DFT results

Task: estimate the r²SCAN+rVV10 result for a 6-atom Fe cluster on monolayer WS2 (lowest form found, unreacted with the surface) (remark: this method missed its lab check; rests on an intact structure that is metastable against reacting with the surface).
Answer: energy to split into supported clusters of 4 and 2 atoms 3.11 eV and energy to split into supported clusters of 3 and 3 atoms 3.59 eV